crystal & symmetry & case & functional & remark & result \\
\hline
ZrTiN2 & P3m1 & neutral N vacancy, 36-atom cell & PBEsol & - & N(E) within ~0.4 eV of E$_{F}$ 0.339 states/eV per atom \\
rhombohedral CoPd & R$\bar{3}$m & neutral Pd-site vacancy, 32-atom supercell & PBEsol & - & N(E) within ~0.4 eV of E$_{F}$ 1.229 states/eV per atom; spin polarization P close to the Fermi level -69.56 %; total magnetization of the cell 33.53 μ_B; max. atomic spin moment m$_{s}$ 1.893 μ_B \\
orthorhombic tungsten ditelluride & - & - & LDA & - & N(E) within ~0.4 eV of E$_{F}$ 0.300 states/eV per atom \\
trigonal Ta$_{3}$Mo$_{3}$C$_{4}$Si$_{2}$ & P$\bar{3}$m1 & vanadium substituting for Mo (3-fold site), 11.1% V substitution & PBE & - & N(E) within ~0.4 eV of E$_{F}$ 0.550 states/eV per atom \\
hexagonal Be$_{2}$YN$_{2}$Br & P$\bar{6}$m2 & - & PBE & doubtful & N(E) within ~0.4 eV of E$_{F}$ 0.281 states/eV per atom \\
Mo2Cr2CN3 & P3m1 & W substituting for Mo (next to 3 C and 3 N), 25% W & LDA & - & N(E) within ~0.4 eV of E$_{F}$ 0.508 states/eV per atom \\
ZrPtS2Se2 & P3m1 & Cl substituting for S (next to 3 Zr), 1 in 8 & r2SCAN+rVV10 & - & N(E) within ~0.4 eV of E$_{F}$ 0.199 states/eV per atom \\
orthorhombic WMoPt$_{2}$ & Pmm2 & Pb substituting for Mo, substituted fraction x = 1/8 & PBEsol & - & N(E) within ~0.4 eV of E$_{F}$ 0.639 states/eV per atom \\
Hf3Zr2N5 & C2/m & neutral N vacancy (next to 3 Hf and 3 Zr), 30-atom cell & PBE & - & N(E) within ~0.4 eV of E$_{F}$ 0.344 states/eV per atom \\
rhombohedral TiAlGa$_{2}$O$_{6}$ & R3 & - & optB88-vdW & - & N(E) within ~0.4 eV of E$_{F}$ 0.326 states/eV per atom; spin polarization P close to the Fermi level 94.98 %; max. atomic spin moment m$_{s}$ 0.845 μ_B \\
antiperovskite La$_{3}$InC & - & S substituting for C, 25% S substitution & LDA & - & N(E) within ~0.4 eV of E$_{F}$ 0.684 states/eV per atom \\
monoclinic B$_{8}$N$_{7}$P & Pm & - & revPBE & doubtful: the average over energy may be far from the value at the Fermi level itself, and can even change the other way & N(E) within ~0.4 eV of E$_{F}$ 0.005 states/eV per atom \\
orthorhombic Fe$_{2}$Co$_{3}$Ni$_{3}$ & Fmmm & Al substituting for Ni (next to 6 Co, 4 Fe and 2 Ni), 16.7% Al substitution & PBEsol & - & N(E) within ~0.4 eV of E$_{F}$ 0.938 states/eV per atom; spin polarization P close to the Fermi level -40.92 %; total magnetization of the cell 21.89 μ_B; max. atomic spin moment m$_{s}$ 2.594 μ_B \\
rock-salt InSe & Fm-3m & - & PBE+D4 & - & N(E) within ~0.4 eV of E$_{F}$ 0.452 states/eV per atom \\
trigonal Ta$_{2}$SSe$_{3}$ & P3m1 & - & r²SCAN & doubtful & N(E) within ~0.4 eV of E$_{F}$ 0.613 states/eV per atom \\
Ta2NbC3 & P-3m1 & neutral Ta-on-Nb antisite, 24-atom cell & LAK & - & N(E) within ~0.4 eV of E$_{F}$ 0.292 states/eV per atom \\
tetragonal tin monoxide & - & neutral Sn self-interstitial, 32-atom supercell & r2SCAN+D3(BJ) & - & N(E) within ~0.4 eV of E$_{F}$ 0.158 states/eV per atom \\
tetragonal Mg$_{6}$CrZnO$_{8}$ & P4/mmm & - & PBE & - & N(E) within ~0.4 eV of E$_{F}$ 0.070 states/eV per atom; spin polarization P close to the Fermi level 75.56 %; max. atomic spin moment m$_{s}$ 3.542 μ_B \\
trigonal tantalum disilicide (TaSi$_{2}$) & P3$_{2}$12 & neutral interstitial O atom, 27-atom supercell & optB88-vdW & - & N(E) within ~0.4 eV of E$_{F}$ 0.281 states/eV per atom \\
monoclinic TaMo$_{3}$S$_{6}$Se$_{2}$ & Pm & N substituting for S (site 2 of 6), substituted fraction x = 1/12 & PBE & doubtful & N(E) within ~0.4 eV of E$_{F}$ 0.253 states/eV per atom \\
V3Al & Pm-3n & neutral Al vacancy, 32-atom cell & optB86b-vdW & - & N(E) within ~0.4 eV of E$_{F}$ 1.569 states/eV per atom \\
trigonal HfReSi & P31m & neutral Hf-site vacancy, 27-atom supercell & vdW-DF-cx & - & N(E) within ~0.4 eV of E$_{F}$ 0.518 states/eV per atom \\
cubic Ir$_{3}$Al & Pm$\bar{3}$m & neutral Al-site vacancy, 32-atom supercell & rev-vdW-DF2 & - & N(E) within ~0.4 eV of E$_{F}$ 0.952 states/eV per atom \\
CdSnTe3 & R3m & Sb substituting for Sn, 14.3% Sb & r²SCAN & - & N(E) within ~0.4 eV of E$_{F}$ 0.513 states/eV per atom \\